Calculated properties

compound, space group, theory, remark, result
orthorhombic Tm3Os, "Pnma, No. 62", DFT (r2SCAN), -, elastic constant (C44) 31.0 GPa; elastic constant (C55) 46.3 GPa; elastic constant (C66) 42.8 GPa
tetragonal Au3GaSn2, "I4/mmm, No. 139", DFT (r2SCAN), elastically unstable, elastic constant (C11) 90.7 GPa; elastic constant (C12) 94.0 GPa; elastic constant (C13) 52.2 GPa; elastic constant (C33) 160 GPa; elastic constant (C44) -3.5 GPa; elastic constant (C66) 44.0 GPa